First-principles data

Ba1 P2 Pd2 (space group #123)
functional: r²SCAN+SOC
remark: The undoped crystal's own electrons and holes change the coefficient by 10 μV/K or more up to 10²¹ per cm³ at 300 K, up to 10²¹ at 600 K and up to 10²¹ at 900 K, and the second set's often at heavier doping and lower temperature too. Those values, of which some even have their sign reversed, hang on the overlap, and on giving electrons and holes the same relaxation time. r2SCAN can close a real gap
intrinsic Seebeck coefficient along the a axis at 300 K: -1 uV/K
intrinsic Seebeck coefficient along the a axis at 600 K: -3 uV/K
intrinsic Seebeck coefficient along the a axis at 900 K: -6 uV/K
intrinsic Seebeck coefficient along the c axis at 300 K: -1 uV/K
intrinsic Seebeck coefficient along the c axis at 600 K: -7 uV/K
intrinsic Seebeck coefficient along the c axis at 900 K: -11 uV/K